Computed values

O vacancy with added NH near the interface of amorphous SiO2 on amorphous InGaZnO4, 2.2 Å into the amorphous InGaZnO4 from interface 1 by HISS (remark: one site in one model; a metastable level in HSE06; the passivant doesn't stay bonded at the defect; the defect moves or rebonds away from this site; includes a wider rearrangement of the stack; an unsure charge correction; the same calculation in HSE06 missed its lab check) => Et − Ev (+5/+4), a-InGaZnO4 2.04 eV, Et − Ev (+4/+3), a-InGaZnO4 2.44 eV
N on O's site near the interface of amorphous Al2O3 on amorphous InGaZnO4, 2.6 Å into the amorphous Al2O3 from interface 2, at a site bonded to 2 Al by r2SCAN meta-GGA (remark: one site in one model; the glass itself may hold the carrier; its depth differs with its charge; the same calculation in HSE06 missed its lab check) => Et − Ev (+1/0), a-InGaZnO4 0.92 eV